Computed values

| Crystal | Symmetry | System | Theory | Electronic density of states near the Fermi level (within about 0.4 eV) [states/eV per atom] |
|---|---|---|---|---|
| LaAg3Al2 | P6/mmm | Zn substituting for Al, substituted fraction x = 1/12 | r²SCAN | 0.534 |
| Sc5CSe4 | I4/m | neutral Sc vacancy (6-fold site), 30 atoms per supercell | HSE12s | 0.348 |